First-principles data

| crystal | method | remark | log10 of the forward rate constant in s⁻¹ (200 °C) | log10 of the forward rate constant in s⁻¹ (300 °C) | log10 of the forward rate constant in s⁻¹ (400 °C) | log10 of the backward rate constant in s⁻¹ (300 °C, per site at unit coverages) |
|---|---|---|---|---|---|---|
| CH₃CH* dissociation to CH₂CH* + H* at the (111) surface of copper | harmonic transition-state theory on optB88-vdW//rev-vdW-DF2 | the same calculation in rev-vdW-DF2 missed its lab check on barriers | 4.4 | 5.8 | 6.8 | 6.6 |